formula & symmetry & case & functional & wavenumber below which vibrational modes carry 50% of the heat current [1/cm] & wavenumber below which vibrational modes carry 90% of the heat current [1/cm] \\
\hline
Co5PtS8 & F-43m & at 300 K & DFT (r2SCAN) & 50 & 186 \\
delta-GeS2 & I41/acd & at 600 K & r2SCAN+rVV10 & 32 & 81 \\
monoclinic Ba2CoSi2O7 & - & T = 300 K & r2SCAN+U & 47 & 149 \\
monoclinic BaMn(PO4)2 & C2/m & T = 600 K & r2SCAN+U & 131 & 533 \\
triclinic CuMn2CrO6 (copper manganese chromium oxide) & P1 & T = 600 K & r2SCAN+U & 87 & 230 \\
orthorhombic BaCa3Ge2 (barium calcium germanide) & Pmc21 & T = 300 K & DFT (r2SCAN) & 35 & 123 \\
CaBi4Si3O13 & P63 & at 300 K & DFT (r2SCAN) & 43 & 345 \\
rhombohedral K2MnU3O11 (potassium manganese uranium oxide) & R-3c & T = 300 K & r2SCAN+U & 53 & 427 \\
monoclinic Ca2SnVO6 (calcium tin vanadium oxide) & P21/c & T = 300 K & r2SCAN+U & 84 & 224 \\
chalcopyrite InGaP2 & - & T = 600 K & DFT (r2SCAN) & 53 & 102 \\
trigonal EuSnSbO6 & P312 & T = 600 K & DFT (r2SCAN) & 70 & 227 \\
orthorhombic Sr4CoNbO8 (strontium cobalt niobium oxide) & Cmmm & T = 300 K & r2SCAN+U & 69 & 256 \\